Calculated properties

When a substitutional Be impurity at the Al site complexed with a substitutional Sc impurity at the Al site in aluminum nitride (AlN) (charge state +1, total spin 1, approximate point group C1) is calculated with DD-PBE0 on HSE06 geometries, the sum of Al atomic spin populations is 0.01 electrons, the sum of Be atomic spin populations is 0.01 electrons, the sum of N atomic spin populations is 1.92 electrons and the sum of Sc atomic spin populations is 0.06 electrons. When a substitutional N impurity at the O site complexed with a vacancy on the Al sublattice in theta-aluminium oxide (charge 0, spin 1, on the Al site with 4 O at a mean 1.77 Å and the O site with 3 Al at a mean 1.83 Å, about Cs symmetry) is calculated with r2SCAN on HSE06 geometries, the sum of Al atomic spin populations is 0.06 electrons, the sum of N atomic spin populations is 1.38 electrons and the sum of O atomic spin populations is 0.56 electrons.